[r2SCAN+rVV10] PtSbSe4 (space group C2/m): plasma energy = 2.19 eV, root-mean-square Fermi velocity = 2.68 ×10⁵ m/s, resistivity–mean free path product (ρλ) = 29.2 ×10⁻¹⁶ Ω m², lowest plasma frequency ωp = 1.93 eV, maximum plasma frequency = 2.31 eV, electrical resistivity times electron mean free path (ρ·λ) for transport along the best axis = 26.2 ×10⁻¹⁶ Ω m²